{"formula": "Mn2IrO4", "sg": "Imma, #74", "case": "Imma ordering, 62% unlike pairs", "xc": "DFT (LDA)", "remark": "not the ground state", "density of states N(E) averaged over approximately E_F ± 0.4 eV [states/eV per atom]": 0.635, "spin polarization near the Fermi level [%]": -31.97, "largest local spin magnetic moment μ_spin [μB]": 4.176}
{"formula": "Hf3Pd4Si4", "sg": "Immm", "xc": "r2SCAN+SOC", "remark": "doubtful: the average over energy may be far from the value at the Fermi level itself, and can even change the other way", "density of states N(E) averaged over approximately E_F ± 0.4 eV [states/eV per atom]": 0.301}
{"formula": "SnV2S6", "sg": "C2/m, #12", "case": "AFM, alternating (010) planes", "xc": "rev-vdW-DF2", "remark": "doubtful: the average over energy may be far from the value at the Fermi level itself, and can even change the other way", "density of states N(E) averaged over approximately E_F ± 0.4 eV [states/eV per atom]": 0.545}
{"formula": "Ag12In3Au", "sg": "Im-3m, #229", "xc": "DFT (r2SCAN)", "density of states N(E) averaged over approximately E_F ± 0.4 eV [states/eV per atom]": 0.263}
{"formula": "SnW2S8", "sg": "P-3m1, #164", "xc": "MS0", "density of states N(E) averaged over approximately E_F ± 0.4 eV [states/eV per atom]": 0.380}
{"formula": "AgCu2GaS4", "sg": "Pmn2_1, #31", "case": "under uniaxial strain of -1% in the [001] direction", "xc": "TPSS", "density of states N(E) averaged over approximately E_F ± 0.4 eV [states/eV per atom]": 0.675}
{"formula": "Ti4CuTe8", "sg": "F-43m", "xc": "mBEEF", "density of states N(E) averaged over approximately E_F ± 0.4 eV [states/eV per atom]": 0.648}
{"formula": "Cd4MnPd5", "sg": "P4/mmm, #123", "case": "spin-polarized, FM", "xc": "v2-sregTM", "density of states N(E) averaged over approximately E_F ± 0.4 eV [states/eV per atom]": 0.315, "spin polarization near the Fermi level [%]": -9.94, "largest local spin magnetic moment μ_spin [μB]": 3.879}
{"formula": "VSn2PtSe8", "sg": "P3m1, #156", "case": "under uniaxial strain of -0.8% in the [0001] direction", "xc": "MS-PBEl", "density of states N(E) averaged over approximately E_F ± 0.4 eV [states/eV per atom]": 0.319, "spin polarization near the Fermi level [%]": 59.18, "largest local spin magnetic moment μ_spin [μB]": 1.772}
{"formula": "ScCo2C", "sg": "P6222", "case": "+2.4% uniaxial strain along [1-100]", "xc": "rMS-RPBEl", "density of states N(E) averaged over approximately E_F ± 0.4 eV [states/eV per atom]": 0.838}
{"formula": "Sc3P2Bi", "sg": "P6_3/mmc, #194", "case": "uniaxial ε_[0001] = -4.5%, ε_⊥ = 0", "xc": "hybrid DFT (HSE06)", "remark": "doubtful: the average over energy may be far from the value at the Fermi level itself, and can even change the other way", "density of states N(E) averaged over approximately E_F ± 0.4 eV [states/eV per atom]": 0.264}
{"formula": "TiRh", "sg": "Pmma, #51", "xc": "r2SCAN+SOC", "density of states N(E) averaged over approximately E_F ± 0.4 eV [states/eV per atom]": 0.920}